We ran r²SCAN+rVV10 on the Rh(100) surface carrying 7.0 adsorbed hydrogen atoms per nm², with no termination before adsorption (1.15 nm² cell) (remark: its electronic state is in doubt) and found that its broken backbonds per supercell is 0.